We ran r²SCAN on amorphous Cu66Si34 (remark: a learned potential made the glass; some cells are partly ordered; this method failed its lab check) and found that its thermal conductivity k at 300 K is 6.61 W m⁻¹ K⁻¹, its electronic thermal conductivity at 300 K is 6.04 W m⁻¹ K⁻¹ and its κ_L(300 K) is 0.57 W m⁻¹ K⁻¹.
We ran r²SCAN on non-crystalline zirconium-platinum-silicon-phosphorus (68 at.% Zr, 5 at.% Pt, 8 at.% Si and 19 at.% P) (remark: a learned potential made the glass; this method failed its lab check) and found that its thermal conductivity k at 300 K is 4.17 W m⁻¹ K⁻¹, its electronic thermal conductivity at 300 K is 3.69 W m⁻¹ K⁻¹ and its κ_L(300 K) is 0.48 W m⁻¹ K⁻¹.
We ran r²SCAN on amorphous Ta76Mo19Ni5 (remark: a learned potential made the glass; some cells are partly ordered; this method failed its lab check) and found that its thermal conductivity k at 300 K is 5.72 W m⁻¹ K⁻¹, its electronic thermal conductivity at 300 K is 5.18 W m⁻¹ K⁻¹ and its κ_L(300 K) is 0.54 W m⁻¹ K⁻¹.
We ran r²SCAN on amorphous Mg70Zn27Au3 (remark: a learned potential made the glass; this method failed its lab check) and found that its thermal conductivity k at 300 K is 15.8 W m⁻¹ K⁻¹, its electronic thermal conductivity at 300 K is 15.3 W m⁻¹ K⁻¹ and its κ_L(300 K) is 0.52 W m⁻¹ K⁻¹.
When non-crystalline magnesium-titanium-zirconium-boron (40 at.% Mg, 21 at.% Ti, 18 at.% Zr and 21 at.% B) is calculated with r²SCAN (remark: a learned potential made the glass; the alloy has partly unmixed; this method failed its lab check), the thermal conductivity k at 300 K is 4.30 W m⁻¹ K⁻¹, the electronic thermal conductivity at 300 K is 3.76 W m⁻¹ K⁻¹ and the κ_L(300 K) is 0.54 W m⁻¹ K⁻¹.
We ran r²SCAN on Ta₃Si₂ glass (remark: a learned potential made the glass; this method failed its lab check) and found that its thermal conductivity k at 300 K is 4.23 W m⁻¹ K⁻¹, its electronic thermal conductivity at 300 K is 3.80 W m⁻¹ K⁻¹ and its κ_L(300 K) is 0.42 W m⁻¹ K⁻¹.
We ran r²SCAN on amorphous Ni50B33W17 (remark: a learned potential made the glass; this method failed its lab check) and found that its thermal conductivity k at 300 K is 4.97 W m⁻¹ K⁻¹, its electronic thermal conductivity at 300 K is 4.34 W m⁻¹ K⁻¹ and its κ_L(300 K) is 0.63 W m⁻¹ K⁻¹.
When non-crystalline tungsten-boron (67 at.% W and 33 at.% B) is calculated with r²SCAN (remark: a learned potential made the glass; this method failed its lab check), the thermal conductivity k at 300 K is 5.00 W m⁻¹ K⁻¹, the electronic thermal conductivity at 300 K is 4.47 W m⁻¹ K⁻¹ and the κ_L(300 K) is 0.54 W m⁻¹ K⁻¹.
When amorphous W52Zr48 is calculated with r²SCAN (remark: a learned potential made the glass; this method failed its lab check), the thermal conductivity k at 300 K is 5.41 W m⁻¹ K⁻¹, the electronic thermal conductivity at 300 K is 4.89 W m⁻¹ K⁻¹ and the κ_L(300 K) is 0.52 W m⁻¹ K⁻¹.
We ran r²SCAN on amorphous Si56W44 (remark: a learned potential made the glass; this method failed its lab check) and found that its thermal conductivity k at 300 K is 3.28 W m⁻¹ K⁻¹, its electronic thermal conductivity at 300 K is 2.82 W m⁻¹ K⁻¹ and its κ_L(300 K) is 0.46 W m⁻¹ K⁻¹.
We ran r²SCAN on amorphous Ni55Hf25Zr20 (remark: a learned potential made the glass; this method failed its lab check) and found that its thermal conductivity k at 300 K is 4.63 W m⁻¹ K⁻¹, its electronic thermal conductivity at 300 K is 4.11 W m⁻¹ K⁻¹ and its κ_L(300 K) is 0.52 W m⁻¹ K⁻¹.
When non-crystalline copper-lanthanum-aluminum (64 at.% Cu, 23 at.% La and 13 at.% Al) is calculated with r²SCAN (remark: a learned potential made the glass; this method failed its lab check), the thermal conductivity k at 300 K is 5.46 W m⁻¹ K⁻¹, the electronic thermal conductivity at 300 K is 5.07 W m⁻¹ K⁻¹ and the κ_L(300 K) is 0.39 W m⁻¹ K⁻¹.